| Formula | Space group | Theory | Result |
|---|---|---|---|
| CuSeO₃ | #61 | r²SCAN shifted to the HSE06 gap | n∞ 2.02; high-frequency dielectric constant 4.07; RI at 589 nm 2.09; long-wavelength refractive-index anisotropy 0.302; birefringence at 589 nm 0.360; νd 16 |
| Cs₂PbCl₂F₂ | #139 | r²SCAN+rVV10 shifted to the HSE06 gap | n∞ 1.73; high-frequency dielectric constant 3.00; RI at 589 nm 1.77; long-wavelength refractive-index anisotropy 0.099; birefringence at 589 nm 0.112; νd 30 |
| LaBiOSe₂ | #129 | r²SCAN+rVV10 shifted to the HSE06 gap | n∞ 3.81; high-frequency dielectric constant 14.5; RI at 589 nm 3.24; long-wavelength refractive-index anisotropy 1.214; birefringence at 589 nm 0.152; lowest photon energy with direct absorption coefficient α_dir ≥ 1 μm⁻¹ 1.02 eV |
| K3CuPd2F9 | C2/m | r²SCAN shifted to the HSE06 gap | n∞ 1.82; high-frequency dielectric constant 3.33; RI at 589 nm 1.94; long-wavelength refractive-index anisotropy 0.066; birefringence at 589 nm 0.068; νd 7.8 |
| Mg₃₀NiCoO₃₂ | #123 | r²SCAN+U shifted to the HSE06 gap | n∞ 1.70; high-frequency dielectric constant 2.91; RI at 589 nm 1.72; long-wavelength refractive-index anisotropy 0.000; birefringence at 589 nm 0.000; νd 64 |
| CaMnO2Cl | C2/m | r²SCAN+U shifted to the HSE06 gap | n∞ 1.89; high-frequency dielectric constant 3.58; RI at 589 nm 1.95; long-wavelength refractive-index anisotropy 0.181; birefringence at 589 nm 0.231; νd 16 |
| LaYO₂(CN₂) | #156 | r²SCAN shifted to the HSE06 gap | n∞ 1.96; high-frequency dielectric constant 3.85; RI at 589 nm 2.00; long-wavelength refractive-index anisotropy 0.314; birefringence at 589 nm 0.345; νd 34 |
| HgCd₂O₃ | #166 | r²SCAN shifted to the HSE06 gap | n∞ 2.29; high-frequency dielectric constant 5.26; RI at 589 nm 2.40; long-wavelength refractive-index anisotropy 0.240; birefringence at 589 nm 0.327; lowest photon energy with direct absorption coefficient α_dir ≥ 1 μm⁻¹ 1.53 eV |
| Tl₂ZnGeTe₄ | #121 | r²SCAN shifted to the HSE06 gap with spin–orbit coupling | n∞ 3.65; high-frequency dielectric constant 13.3; RI at 589 nm 3.95; long-wavelength refractive-index anisotropy 0.172; birefringence at 589 nm 0.808; lowest photon energy with direct absorption coefficient α_dir ≥ 1 μm⁻¹ 0.98 eV |
| Cs₂PbF₆ | #164 | r²SCAN shifted to the HSE06 gap | n∞ 1.55; high-frequency dielectric constant 2.41; RI at 589 nm 1.57; long-wavelength refractive-index anisotropy 0.019; birefringence at 589 nm 0.019; νd 53 |
| Ag3CuSe2 | Ibam | r²SCAN shifted to the HSE06 gap | n∞ 3.20; high-frequency dielectric constant 10.2; RI at 589 nm 3.97; long-wavelength refractive-index anisotropy 0.421; birefringence at 589 nm 0.813; lowest photon energy with direct absorption coefficient α_dir ≥ 1 μm⁻¹ 1.66 eV |
| NaLuFeO₃ | #63 | r²SCAN+U shifted to the HSE06 gap | n∞ 1.88; high-frequency dielectric constant 3.54; RI at 589 nm 1.96; long-wavelength refractive-index anisotropy 0.096; birefringence at 589 nm 0.077; lowest photon energy with direct absorption coefficient α_dir ≥ 1 μm⁻¹ 2.87 eV |